Calculated properties

Task: estimate the hybrid DFT (HSE06) result for KSrInCl6 (#163).
Answer: calculated direct band gap 5.30 eV and calculated E_g (with SOC) 5.30 eV

Q: What does DFT (r2SCAN) give for LaCr6S8 (#148)?
A: The net magnetization is 0.00 Bohr magnetons per atom.

Q: What does r2SCAN shifted to the HSE06 gap give for Sr3Lu2O6 (#139)?
A: The RI at 589 nm (polarization ⊥ c) is 1.88 and the refractive index n_c at 589 nm is 1.95.

Q: What does DFT (r2SCAN) give for EuRhIn2 (#63)?
A: The nearest-neighbour bond length d(Rh–In) is 2.79 Å and the nearest-neighbour bond length d(Eu–Rh) is 2.89 Å.

Q: What does r2SCAN+rVV10 give for Cs2Ca2NpS6 (#12)?
A: The nearest-neighbour bond length d(Np–S) is 2.56 Å, the nearest-neighbour bond length d(Ca–S) is 2.82 Å and the nearest-neighbour bond length d(Cs–S) is 3.45 Å.

Q: What does DFT (r2SCAN) give for NaNpS2 (I41/amd)?
A: The E_above_hull is 7 meV per atom, the cohesive energy (E_coh) is 4.76 eV/atom, the mass per unit volume is 5.64 g/cm3 and the formation enthalpy with spin-orbit coupling is -1.870 eV/atom.

Task: estimate the DFT (r2SCAN) result for Zr8Fe2Zn (#12).
Answer: logarithmic derivative of the magnetic moment with respect to volume 4.06 and inverse volume compressibility 90.8 GPa

Q: What does DFT (r2SCAN) give for Sr2Ag4AlSn3 (P-4m2)?
A: The reflectivity (450 nm) is 42 %, the reflectivity (550 nm) is 50 %, the reflectivity (633 nm) is 65 % and the reflectivity (650 nm) is 66 %.

Q: What does hybrid DFT (HSE06) give for BaSe2O5 (barium diselenite) (#15)?
A: The calculated direct band gap is 4.47 eV and the calculated E_g (with SOC) is 4.33 eV.

Q: What does DFT (r2SCAN) give for Sc2Pd9Te (#123)?
A: The shear modulus μ is 53.4 GPa, the modulus of elasticity in tension is 144 GPa, the Poisson ratio is 0.34, the mass per unit volume is 10.2 g/cm3, the inverse volume compressibility is 154 GPa and the Ranganathan–Ostoja-Starzewski anisotropy index is 0.33.

Q: What does DFT (r2SCAN) give for CaRh3SnSi (#187)?
A: The intraband plasma frequency is 4.55 eV, the root-mean-square Fermi velocity is 6.59 ×10⁵ m/s, the resistivity–mean free path product (ρλ) is 16.9 ×10⁻¹⁶ Ω m², the lowest Drude plasma frequency is 2.65 eV, the largest principal plasma frequency is 6.93 eV and the resistivity scaling figure of merit ρλ for the best axis is 8.10 ×10⁻¹⁶ Ω m².

Q: What does DFT (r2SCAN) give for NaCeAu2P2 (#164)?
A: The ρλ along the worst axis is 217 ×10⁻¹⁶ Ω m² and the transport spin polarisation is -28 %.

Q: What does DFT (r2SCAN) give for NbNiCu (#44)?
A: The 4d orbital population per Nb atom (occupied states) is 4.5, the niobium 4d band centre (filled states only, Fermi level at zero) is -2.79 eV, the 3d orbital population per Ni atom (occupied states) is 8.8, the nickel 3d band centre (filled states only, Fermi level at zero) is -2.14 eV, the 3d orbital population per Cu atom (occupied states) is 9.6 and the copper 3d band centre (filled states only, Fermi level at zero) is -3.68 eV.

Q: What does DFT (r2SCAN) give for Ta3As (#15)?
A: The mass per unit volume is 15 g/cm3.

Task: estimate the r2SCAN+U result for CeTa2VO8 (#12).
Answer: E_f -3.14 eV/atom

Q: What does r2SCAN+rVV10 shifted to the HSE06 gap give for BiAuS2 (#8)?
A: The long-wavelength refractive index is 3.33, the optical permittivity ε_opt is 11.1, the 589 nm refractive index is 4.24, the long-wavelength birefringence is 0.467, the 589 nm birefringence is 0.892 and the energy at which direct absorption first reaches 1 per micrometre is 1.75 eV.